Simulation summary

## Al(CH3)2Cl adsorbed on Al/Ni-terminated NiAl(110)
rev-vdW-DF2 results
d(Al_ads–Ni_surf), shortest: 2.50 Å
shortest Al_ads–Al_surf distance: 3.10 Å
d(Cl_ads–Al_surf), shortest: 2.37 Å
max. Al-C bond length (adsorbate): 1.99 Å
Al–Cl bond distance in the adsorbate: 2.38 Å